RbGaC9Te2 (P21/c); r²SCAN+rVV10; net magnetic moment μ 0.00 Bohr magnetons per atom